- RbGdO<sub>2</sub> (rubidium gadolinium oxide) in R-3m, (11-20) face, 5.3 Å thick: DFT-r2SCAN VBM depth below vacuum 3.01 eV
- LaCuS<sub>2</sub> (lanthanum copper sulfide) in Pnma, (100) face, 7.2 Å thick: vdW-DF-C09 VBM depth below vacuum 5.02 eV